- Sc3Hf2AlRh6 in Immm: AM05 density of states within about 0.4 eV of the Fermi energy 0.598 states/eV per atom
- Mg$_4$Au$_4$GaHg$_3$ in P$\bar{4}$3m, #215: hybrid DFT (HSE06) (remark: doubtful) density of states within about 0.4 eV of the Fermi energy 0.385 states/eV per atom
- Sc$_4$BiSb$_3$S$_4$ in I4mm, #107: vdW-DF-C09 density of states within about 0.4 eV of the Fermi energy 0.433 states/eV per atom
- La$_5$YAu$_4$Cd$_2$ in I4mm, #107, lattice parameters set to La$_5$YAu$_4$Zn$_2$ values: DFT (PBEsol) density of states within about 0.4 eV of the Fermi energy 0.902 states/eV per atom
- Ba$_2$CaScSb$_2$ in P$\bar{4}$m2, #115: HSE12s (remark: doubtful: the average over energy may be far from the value at the Fermi level itself, and can even change the other way) density of states within about 0.4 eV of the Fermi energy 0.992 states/eV per atom
- Sn$_3$Ge$_2$Pb$_7$ in Cm, #8: DFT-LDA density of states within about 0.4 eV of the Fermi energy 0.255 states/eV per atom
- PtAu$_2$Hg in Cmm2, #35: HISS density of states within about 0.4 eV of the Fermi energy 0.240 states/eV per atom
- Ba$_2$LaPt$_3$Sn$_3$ in R32, #155: LAK density of states within about 0.4 eV of the Fermi energy 0.667 states/eV per atom
- LaScNi$_2$Ga$_2$ in C2/m, #12: hybrid DFT (HSE06) density of states within about 0.4 eV of the Fermi energy 0.602 states/eV per atom
- La3SbBi2 in Immm: WC density of states within about 0.4 eV of the Fermi energy 0.212 states/eV per atom
- LuSc3B8 in P6/mmm: hybrid DFT (HSE06) density of states within about 0.4 eV of the Fermi energy 0.223 states/eV per atom, Voigt–Reuss–Hill shear modulus 205.8 GPa, isotropic Young's modulus in the Voigt–Reuss–Hill (VRH) scheme 457.1 GPa, C11 512.0 GPa, C12 50.22 GPa, C13 59.97 GPa
- Hf$_6$C$_2$O in P$\bar{3}$1m, #162: hybrid DFT (HSE06) density of states within about 0.4 eV of the Fermi energy 0.554 states/eV per atom, largest normal-mode wavenumber at the simulation cell's Brillouin-zone center 614.4 cm⁻¹
- YbRu2Si2 in I4/mmm: DFT (PBEsol) density of states within about 0.4 eV of the Fermi energy 3.220 states/eV per atom
- Sc$_6$AgAuIn$_4$ in I4/mmm, #139: SG4 density of states within about 0.4 eV of the Fermi energy 0.836 states/eV per atom
- Rh$_3$Cu$_6$InSn$_2$ in C2/m, #12, sheared by +3% between the [010] and [100] axes: DFT (PBEsol) density of states within about 0.4 eV of the Fermi energy 0.368 states/eV per atom, energy relative to the unstrained structure 2.892 meV atom⁻¹, τ$_{shear}$ 2.203 GPa
- Al4Nb7Mo in I4/mmm: BEEF-vdW density of states within about 0.4 eV of the Fermi energy 0.807 states/eV per atom